{"compound": "BHOC(CH₃)(CHC(CH₃)(O))* → BOC(CH₃)(CHC(CH₃)(O))* + H* on Mo(111)", "method": "rev-vdW-DF2", "transition-state B–H bond length for the bond being broken [Å]": 1.76, "ν‡ (magnitude of the imaginary frequency, fixed slab) [1/cm]": 544, "q_ads(TS), net Bader charge [e]": -1.78, "zero-point vibrational energy correction to the forward reaction barrier [eV]": -0.10}